DFT results

We ran r2SCAN meta-GGA on SrRu2O6 in P-31m, No. 162 (+1.6% biaxial strain in the (10-10) plane, other dimensions held) and found that its energy relative to the unstrained cell is 4.522 meV/atom and its mean in-plane stress, positive in tension is 3.264 GPa. We ran HISS on ordered HgS0.75Te0.25 in Pmn21, No. 31 and found that its volume is 27.5 Å³ per atom.